DFT (r2SCAN) gives PrIr4Hg2B2 (No. 162) a mean atomic volume of 16.6 Å3/atom.